With DFT-r2SCAN, we obtain for tetragonal intermetallic ZrInAl₂ (P4/mmm, No. 123) a crystallographic density Dx of 5.759 g/cm^3, a mean NN distance of 2.967 angstrom, a cell length a of 4.261 angstrom, a lattice parameter c of 4.130 angstrom and a ⟨d⟩ from the In site to its 12 NNs of 2.982 angstrom.